Computed values

single Cl atom inserted into amorphous Ru37Ta37N26, average over structural realizations, tunnelling omitted / RPBE + harmonic transition-state theory on rescaled r2SCAN geometries and vibrations (remark: not checked against measurements; a most stable site has a host atom moved to another place, and a lower one may have been missed; an unconverged hop may be higher; a site's energy may be too low, if the glass itself settled; leaves out a cell with no converged saddle; for H in metallic glasses such barriers are mostly above the measured ones; a learned potential made the glass; may be off by several orders of magnitude) / diffusion coefficient at 25 °C as log₁₀(D/(m²/s)): -61.5 / diffusion coefficient at 100 °C as log₁₀(D/(m²/s)): -50.6 / diffusion coefficient at 400 °C as log₁₀(D/(m²/s)): -31.2
Ru (Fm-3m), relaxed [111] tensile loading at a fixed hydrostatic pressure of 8 GPa, with the pressurized crystal as the stress and strain reference / r2SCAN meta-GGA (remark: past the first instability in r2SCAN) / stiffness of the softest long-wavelength acoustic mode at a tensile strain of 5%: 101.8 GPa / stiffness of the softest long-wavelength acoustic mode at a tensile strain of 10%: 63.3 GPa / stiffness of the softest long-wavelength acoustic mode at a tensile strain of 15%: 48.1 GPa
vanadium nitride (V2N) (P-31m), iridium incorporated on the vanadium sublattice, element-rich limits at μi = μi(pure element) or where a vacancy formation energy reaches zero, other compounds neglected / RPBE on r2SCAN geometries (remark: not checked against measurements) / solution energy of Ir under V-rich conditions, relative to bulk Ir: 2.60 eV / solution energy of Ir under N-rich conditions, relative to bulk Ir: 1.32 eV
zinc-blende InP (F-43m), beryllium-silicon pair (Be_In–Si_In), charge 0, Cs symmetry, local vibrational mode: the 4th highest of 12 found about its light atoms, shared by the defect's Be and Si / r2SCAN meta-GGA (remark: further local modes may be missing; the cell may be too small) / harmonic frequency ω: 403 1/cm / ω_harm (defect ²⁸Si → ³⁰Si): 396 1/cm
clean amorphous Al2O3 surface, surface Al atom (bonded to 5 O; 2.4 Å below the adsorbate-free surface's top heavy atom) beside intact adsorbed MeOH, surface coverage 0.90 nm⁻² / HSE06 ΔSCF on r2SCAN+rVV10 geometries (remark: one small patch, and a learned potential made the glass; its calibration, in a metal, may not carry over; at best metastable, as a reacted form is lower) / BE(Al 2p3/2) relative to E_vac of the surface prior to adsorption (single-line experimental calibration): 80.25 eV
amorphous mixed oxide of indium, gallium and zinc in the atomic proportions 1:1:2, O atom (bonded to 1 In, 1 Ga and 2 Zn; 2.82 Å from the defect) at an O vacancy holding one H (charge +1; as H on metal; the missing O was bonded to 2 In and 2 Zn; nearest metals Zn at 1.7 Å, In at 2.2 Å, In at 2.5 Å, Zn at 2.7 Å and Ga at 3.2 Å) / LAK on r2SCAN geometries (remark: such values missed their lab check; a learned potential made the glass) / ¹⁷O quadrupole coupling C_Q (eQV_zz/h): -1.78 MHz
GaS monolayer, free-standing, with one top-side S point vacancy and one Pd atom / r2SCAN+rVV10 (remark: not checked against measurements) / activation energy for penetration of the sheet from its lowest-energy site: 3.12 eV
wurtzite ZnO (P6_3mc), nitrogen-sulfur pair (N_O–S_O), charge 0, spin 1/2, about Cs symmetry, nucleus: Zn with 2 O at 1.95 Å, 1 N at 1.98 Å and 1 S at 2.26 Å, 1.98 Å from the atom with the most spin / HSE06 hybrid DFT (remark: the isotropic part lacks core polarization) / smallest-magnitude principal value of the ⁶⁷Zn hyperfine tensor: -5.44 MHz / intermediate-magnitude principal value of the ⁶⁷Zn hyperfine tensor: -21.4 MHz / zinc-67 hyperfine interaction along the principal axis of strongest coupling: -27.8 MHz
SnF4(001), reaction Sn(SCH3)2* + 2 F* → Sn vacancy + SnF2(SCH3)2(g) at a top Sn atom (originally bonded to 6 F), 1.65 nm² cell / HSE06-D3(BJ)//r2SCAN+rVV10 (remark: not checked against measurements; a state may be metastable) / etch product desorption energy: 3.81 eV
cubic Y2O3, germanium-oxygen pair (Ge_Y–O_i), charge +2, spin 1/2, on the Y site with 6 O at a mean 2.28 Å, about C1 symmetry, nucleus: Y with 7 O at 2.23 to 2.54 Å, 2.26 Å from the atom with the most spin / HSE06 hybrid DFT (remark: the isotropic part lacks core polarization) / ⁸⁹Y Fermi contact coupling a_iso: 5.71 MHz / axial component b of the ⁸⁹Y hyperfine tensor (where A∥ = a + 2b): 0.21 MHz
amorphous mixed oxide of indium, gallium and zinc in the atomic proportions 2:3:1, 12 Zn atoms, quenched, defect-free, sample ID 4 / r2SCAN meta-GGA (remark: not checked against measurements; a learned potential made the glass) / rms deviation of per-atom initial-state Zn 1s shifts from their mean: 0.33 eV / initial-state min(EB) − ⟨EB⟩ for Zn 1s: -0.59 eV / largest upward shift of the Zn 1s core-level binding energy from its site-averaged value (initial-state model): 0.51 eV
Cl-doped amorphous Ga-Zn-O (one Cl_O, Ga:Zn = 1:5), charge +1, as a chloride ion, with Cl bonded to Ga at 2.18 Å, Zn at 2.42 Å / r2SCAN meta-GGA (remark: a learned potential made the glass) / maximum harmonic wavenumber ν̃_max of the defect atoms, host held fixed: 346 1/cm / net Bader charge of that chlorine atom: -0.63 e
β-Si3N4(10-10) with 4.5 NH2 and 4.5 NH per nm², band of the bend of NH bonded to two Si (mixed with the rock of CH3 bonded to N; 2 modes per cell) at the reacting site after the step N-H* + Hf(NMe2)4 → N-Hf(NMe2)3* + HNMe2, 1.3 nm² cell / DFT (PBEsol) (remark: not checked against measurements; the product may have lower forms; rough, from few k-points) / infrared intensity per cell, sum of the two in-plane polarizations: 440 km/mol
anatase (TiO2), vanadium incorporated on the titanium sublattice, charge +2, spin 1/2, about C1 symmetry, nucleus: O with 3 Ti at 1.91 to 2.00 Å, 2.72 Å from the atom with the most spin, mean of 2 alike / HSE06 hybrid DFT (remark: a lower, rearranged state exists; the sign means little, as η is near 1) / CQ(¹⁷O): -1.13 MHz / EFG asymmetry parameter η: 0.91
Ba/Mo co-doped tetragonal HfO2 (P42/nmc) with 3.12% Ba and 3.12% Mo on the cation sites, relaxed lattice parameters and positions (zero stress), one Hf30BaMoO64 SQS, no configurational averaging / DFT (PBEsol) (remark: not checked against measurements; the tetragonal cell is distorted, and is tetragonal only on average) / mean high-frequency relative permittivity: 5.20
bare MgO(100), ordered monolayer of the sulfonic acid C12H26O3S (R-SO3H → RSO3* + H*, R = dodecyl, H* on a surface anion), 3.25 molecules per nm², 2 per cell / r2SCAN+rVV10 on rev-vdW-DF2 geometries (remark: not checked against measurements) / energy of reaction per attached molecule starting from the unfunctionalised substrate and the gas (negative if downhill): -3.16 eV
baddeleyite-type HfO2, tin-lithium pair (Sn_Hf–Li_i), μ_tot(q = +1) = 0 μB, μ_tot(q = 0) = 1 μB / HSE06 hybrid DFT (remark: one charge is never the lowest (negative U); the host also self-traps holes; such energies were too low in their lab check) / Eem for hole capture at q = 0 (vertical, if radiative): 3.17 eV
shorted capacitor of wurtzite Al0.67Sc0.33N (0001) on Mo(110) and under Ru(0001), 8 cation planes thick, ordered alloy with zigzag chains of the rarer cation, bcc Mo and hcp Ru strained to fit the film, abrupt single-domain model, at the top electrode / r2SCAN+rVV10 (remark: this method missed its lab check; includes any change in the interface's bonding) / electron barrier change ΔΦn upon polarization switching (away from the electrode minus toward it): -0.03 eV / effective screening length of the electrodes: -0.001 Å
adlayer of cod on Al/Cu-terminated θ-CuAl2(101), 1.88 nm² cell, cod: 1,5-cyclooctadiene / optB88-vdW//rev-vdW-DF2 (remark: not checked against measurements; a forced packing, past saturation) / mean adsorption energy per adsorbate at 4.3 per nm² (negative values mean binding): -0.08 eV
scission of surface-bound Al(CH3)3 into surface-bound Al(CH3)2 and CH3 on Co(0001) / r2SCAN+rVV10//rev-vdW-DF2 (remark: the same calculation in rev-vdW-DF2 missed its lab check; it probably has a faster way to split; an earlier saddle may be higher; a reactant or product has no intact minimum; further bonds break past the saddle) / Ea,app (from the gas-phase reactant): -1.51 eV
zinc-blende GaAs (F-43m), boron-hydrogen pair (B_Ga–H_i), charge 0, spin 1/2, about C3v symmetry, nucleus: Ga with 4 As at 2.44 to 2.46 Å, 5.95 Å from the atom with the most spin, mean of 3 alike / PBEsol on HSE06 geometries / Voronoi spin population of the atom: 0.015 electrons
zinc-blende ZnSe (F-43m), vacancy of Zn, net spin 1 μB at charge -1 and 0 μB at charge -2 / DD-r2SCAN (remark: such values missed their lab check) / effective vibrational energy ħΩ of the charge -1 state along the -1/-2 configuration coordinate: 11 meV / E(q = -2, Req of q = -1) − E(q = -2, Req of q = -2): 0.36 eV / dimensionless Huang–Rhys coupling constant S for the defect relaxing in charge state -2 from its charge -1 geometry: 24 / effective vibrational energy ħΩ of the charge -2 state along the -1/-2 configuration coordinate: 13 meV / emission bandwidth at 0 K for electron capture by a center of charge -1: 0.19 eV
ruthenium silicide (RuSi) (Pm-3m), vacancy-mediated potassium diffusion, occupying the Si lattice site, associated with a missing Si atom / RPBE on r2SCAN geometries (remark: not checked against measurements; activation energies built on it missed their lab check) / migration barrier in all three dimensions: 1.46 eV / highest transition-state energy among the impurity hops, referenced to the ground-state impurity–vacancy complex: 1.19 eV
the product complex of the gas-phase protolysis Ru(OH)2F3 + H2O → Ru(OH)3F2 + HF, doublet / PBE0-D3(BJ)//ωB97X-D3(BJ) (remark: not checked against measurements) / enthalpy at 298 K with respect to the infinitely separated reactants: -79.7 kJ mol⁻¹